Computed values

compound; space group; system; theory; computed electronic band gap [eV]
LiNaH4O2BrI; Pm; 2 GPa; DD-r²SCANH; 6.74
KAcSnPbSe4; I-4m2; -; HSE06 hybrid DFT; 0.83